Computed values

At the r²SCAN+SOC level, Sc5Si2Te (Fmmm) shows an electronic DOS in a window of about ±0.4 eV centered on the Fermi energy of 1.133 states/eV per atom.